Calculated properties

r²SCAN run on CsNO3 (P63/mmc) finished: ρ = 3.39 g/cm³, energy relative to competing phases = 29 meV/atom, cohesive energy = 3.84 eV atom⁻¹; vs observed: CsNO3 (P31): density = 3685 kg/m³, or 3.685 g/cm³ (298 K)
r²SCAN run on monoclinic NaN3 finished: ρ = 1.93 g/cm³, energy relative to competing phases = -20 meV/atom, cohesive energy = 3.99 eV atom⁻¹; vs observed: NaN3 (R-3m): density = 1.8475 g/cm³ (298 K)
r2SCAN+U run on Ba2MnTcO6 (P-3m1, trigonal) finished: ρ = 6.49 g/cm³, energy relative to competing phases = 21 meV/atom
r²SCAN run on LaY2GaO6 (P21, monoclinic) finished: ρ = 5.57 g/cm³, energy relative to competing phases = 29 meV/atom, cohesive energy = 6.60 eV atom⁻¹
r²SCAN run on NbReOs2 (P4/mmm, tetragonal) finished: ρ = 18.13 g/cm³, cohesive energy = 7.59 eV atom⁻¹, DOS(EF) = 1.02 per eV per atom
PBE run on Ta2WC (P63/mmc) finished: ρ = 15.80 g/cm³, energy relative to competing phases = 255 meV/atom, cohesive energy = 8.34 eV atom⁻¹, DOS(EF) = 0.67 per eV per atom
r²SCAN run on cubic perovskite PbHfO3 finished: ρ = 10.21 g/cm³, energy relative to competing phases = 61 meV/atom, cohesive energy = 6.26 eV atom⁻¹
r²SCAN run on KRhP (P4/nmm, tetragonal) finished: ρ = 3.52 g/cm³, energy relative to competing phases = -18 meV/atom, cohesive energy = 3.95 eV atom⁻¹, DOS(EF) = 0.52 per eV per atom
r2SCAN+rVV10 run on BeCN2 (I-4m2) finished: ρ = 2.17 g/cm³, cohesive energy = 5.87 eV atom⁻¹
vdW-DF-cx run on Al2O2ClF (P21/m) finished: ρ = 2.89 g/cm³, energy relative to competing phases = 22 meV/atom
PBE run on La2Sb3 (I-43d, cubic) finished: ρ = 6.29 g/cm³, energy relative to competing phases = 197 meV/atom, cohesive energy = 4.15 eV atom⁻¹, DOS(EF) = 0.15 per eV per atom
PBE run on LaCoGe (P4/nmm) finished: ρ = 7.18 g/cm³, energy relative to competing phases = -27 meV/atom, cohesive energy = 4.93 eV atom⁻¹, DOS(EF) = 0.53 per eV per atom
r²SCAN run on Ir4PtB2 (P-3m1, trigonal) finished: ρ = 18.97 g/cm³, cohesive energy = 6.78 eV atom⁻¹, DOS(EF) = 0.706 per eV per atom
PBE run on VC2 (P6/mmm), no spin finished: ρ = 5.02 g/cm³, cohesive energy = 6.29 eV atom⁻¹, DOS(EF) = 0.49 per eV per atom
r²SCAN run on Ag2NiVS4 (P-42c, tetragonal) finished: ρ = 4.01 g/cm³, energy relative to competing phases = 39 meV/atom, cohesive energy = 3.90 eV atom⁻¹
PBEsol run on ThRu2 (P63/mmc, hexagonal) finished: ρ = 13.30 g/cm³, DOS(EF) = 1.35 per eV per atom